Simulation summary

Task: estimate the PBE+D3(BJ) result for a two-dimensional crystal of MoSTe in P6₃mc (2-layer slab).
Answer: average distance from each atom to its closest neighbor 2.518 Å, thickness d from the bottommost to the topmost atom 9.836 Å and average spacing between neighboring layers 6.444 Å

Q: What does PBEsol give for the (110) facet of NbTiHfN₃ in I4mm (d_slab = 6.6 Å)?
A: The average distance from each atom to its closest neighbor is 2.092 Å, the film thickness (nucleus to nucleus) is 4.643 Å and the minimum distance between any two atoms is 1.983 Å.

Q: What does PBE+D3(BJ) give for a two-dimensional crystal of TiBr₃ in P1̄ (1-layer-thick film)?
A: The average distance from each atom to its closest neighbor is 2.546 Å, the thickness d from the bottommost to the topmost atom is 3.130 Å, the cell parameter a is 6.265 Å and the lattice constant b is 10.98 Å.

Q: What does PBE+D3(BJ) give for a two-dimensional crystal of ordered Cd₀.₅Zn₀.₅Cl₂ in P2/m (2-layer slab)?
A: The average distance from each atom to its closest neighbor is 2.511 Å, the thickness d from the bottommost to the topmost atom is 8.765 Å and the average spacing between neighboring layers is 5.889 Å.

Task: estimate the PBEsol result for the (112̄0) facet of Si₂CGe in P3m1 (d_slab = 3.4 Å).
Answer: average distance from each atom to its closest neighbor 1.920 Å, film thickness (nucleus to nucleus) 2.861 Å and minimum distance between any two atoms 1.767 Å

Q: What does PBEsol give for the (001) surface of Mo4GaSe8 in F-43m (15.2 Å film)?
A: The average distance from each atom to its closest neighbor is 2.434 Å, the film thickness (nucleus to nucleus) is 12.98 Å and the minimum distance between any two atoms is 2.391 Å.

Q: What does PBE give for the (010) surface of TiO2 in Pnma (5.7 Å film)?
A: The average distance from each atom to its closest neighbor is 1.819 Å, the film thickness (nucleus to nucleus) is 5.023 Å and the minimum distance between any two atoms is 1.812 Å.

Task: estimate the LDA result for a two-dimensional crystal of ordered GeSe₀.₇₅S₀.₂₅.
Answer: average distance from each atom to its closest neighbor 2.460 Å, thickness d from the bottommost to the topmost atom 2.642 Å, cell parameter a 7.742 Å, lattice constant b 7.983 Å, mean bond length at the Se site for 5-fold coordination 2.731 Å and mean bond length at the S site for 5-fold coordination 2.700 Å

Task: estimate the PBEsol result for the (101̄0) facet of Ni₃Mo₂P in P6₃/mmc (d_slab = 12.2 Å).
Answer: average distance from each atom to its closest neighbor 2.385 Å, film thickness (nucleus to nucleus) 10.93 Å and minimum distance between any two atoms 2.215 Å

Task: estimate the PBEsol result for the (112̄0) facet of AlInCdO₄ in R3m (d_slab = 5.0 Å).
Answer: average distance from each atom to its closest neighbor 1.942 Å, film thickness (nucleus to nucleus) 3.867 Å and minimum distance between any two atoms 1.768 Å

Task: estimate the PBEsol result for the (100) facet of ordered W₀.₅Mo₀.₅N in Pmm2 (d_slab = 7.1 Å).
Answer: average distance from each atom to its closest neighbor 2.110 Å, film thickness (nucleus to nucleus) 5.560 Å and minimum distance between any two atoms 2.054 Å

Task: estimate the PBEsol result for a two-dimensional crystal of PbSn₃S₂Se₂.
Answer: average distance from each atom to its closest neighbor 2.642 Å, thickness d from the bottommost to the topmost atom 2.901 Å, cell parameter a 8.291 Å, lattice constant b 8.518 Å, mean bond length at the Sn site for 3-fold coordination 2.741 Å and mean bond length at the Pb site for 3-fold coordination 2.837 Å